DFT-HSE06 run on Mn6Fe3Co2Ni (space group Cc, monoclinic) (remark: doubtful: it includes the strain energy of another functional's geometry) finished: total energy with respect to the Cm configuration with 67% unlike-atom pairs = 0.095 meV per atom
r²SCAN-L run on Cu2HgSiSeTe3 (space group P1, triclinic) (remark: doubtful: it includes the strain energy of another functional's geometry) finished: total energy with respect to the Cm configuration with 67% unlike-atom pairs = 20.72 meV per atom
r²SCAN-L run on MgCu2SiS2TeSe (space group Cc, monoclinic) (remark: doubtful: it includes the strain energy of another functional's geometry) finished: total energy with respect to the Cm configuration with 67% unlike-atom pairs = 125.5 meV per atom
SCAN run on Cs3PSeS2 (space group Cc, monoclinic) (remark: doubtful: it includes the strain energy of another functional's geometry) finished: total energy with respect to the Cm configuration with 67% unlike-atom pairs = -0.967 meV per atom
Stillinger-Weber (force field) run on Cd2Zn3SeSTe3 (space group Cm, monoclinic), Cm order with 56% unlike pairs finished: total energy with respect to the Cm configuration with 67% unlike-atom pairs = 0.342 meV per atom
DFT-PBEsol run on CdZn2HgSe3Te (space group Cc, monoclinic) finished: total energy with respect to the Cm configuration with 67% unlike-atom pairs = 7.752 meV per atom
PET-OMat-S (machine-learned potential) run on Li2HgSiS3Se (space group P1) finished: total energy with respect to the Cm configuration with 67% unlike-atom pairs = 2.456 meV per atom
TPSS run on Ag2HgSiSeTe3 (space group Cm, monoclinic), Cm order with 50% unlike pairs (remark: doubtful: it includes the strain energy of another functional's geometry) finished: total energy with respect to the Cm configuration with 67% unlike-atom pairs = 78.67 meV per atom
DFT-HSE06 run on Ag2ZnSiSSe3 (space group P1, triclinic) finished: total energy with respect to the Cm configuration with 67% unlike-atom pairs = -33.40 meV per atom